Simulation summary

DFT-PBE predicts that cubic Mg3NF3 (#221) (under biaxial strain of +1.2% in the (111) plane) (remark: without LO-TO splitting) has a highest zone-center phonon frequency of 546 cm-1.